First-principles data

[r2SCAN+rVV10] a-TiO2 with an OH site density of 4.1 sites/nm², reaction O-H* + HfCl4 → O-HfCl3* + HCl at a full inhibitor layer of (dimethylamino)trimethylsilane (bound by SiMe3(NMe2) + H* → SiC3H9* + C2H7N; 3.4 per nm²), less one molecule per cell,, simulation cell cross-section 1.46 nm² (remark: one patch of a glass that a learned potential made): interatomic distance between the reacting hydrogen and chlorine atoms at the transition state = 1.40 Å, interatomic distance between the reacting hafnium and oxygen atoms at the transition state = 2.23 Å, interatomic distance between the reacting oxygen and hydrogen atoms at the transition state = 1.44 Å, interatomic distance between the reacting hafnium and chlorine atoms at the transition state = 2.86 Å
[r2SCAN+rVV10] SiO2 (amorphous, dried, strained exposed Si, 1.4 free OH/nm²), reaction O-H* + HfCl4 → O-HfCl3* + HCl at a full inhibitor layer of aniline (bound by aniline → C6H6N* + H*; 1.4 per nm²), less one molecule per cell,, simulation cell cross-section 1.45 nm² (remark: one patch of a glass that a learned potential made; the slab has a lower form): interatomic distance between the reacting hydrogen and chlorine atoms at the transition state = 1.43 Å, interatomic distance between the reacting hafnium and oxygen atoms at the transition state = 2.04 Å, interatomic distance between the reacting oxygen and hydrogen atoms at the transition state = 1.38 Å, interatomic distance between the reacting hafnium and chlorine atoms at the transition state = 2.73 Å
[r2SCAN+rVV10] a-Al2O3 with an OH site density of 7.2 sites/nm², reaction O-H* + MoO2Cl2 → O-MoO2Cl* + HCl at a full inhibitor layer of isopropanol (bound by iPrOH + OH* → C3H7O* + H2O; 3.6 per nm²), simulation cell cross-section 1.11 nm² (remark: one patch of a glass that a learned potential made; the slab has a lower form): interatomic distance between the reacting hydrogen and chlorine atoms at the transition state = 1.51 Å, interatomic distance between the reacting molybdenum and oxygen atoms at the transition state = 2.32 Å, interatomic distance between the reacting oxygen and hydrogen atoms at the transition state = 1.24 Å, interatomic distance between the reacting molybdenum and chlorine atoms at the transition state = 3.06 Å